Computed values

SiMe3(NMe2) adsorbed on fluorinated anatase TiO2(101), with 5.2 terminal F and 5.2 bridging F per nm², coverage 0.86 per nm², intact by r²SCAN+rVV10 (remark: the gap nearly closes, so it's sensitive to the cell and method) -> shortest nonbonded distance from H of the adsorbed species to Ti of the substrate surface 3.29 Å, maximum change in Si–N bond length upon adsorption 0.043 Å, maximum change in Si–C bond length upon adsorption -0.014 Å, maximum change in C–N bond length upon adsorption -0.010 Å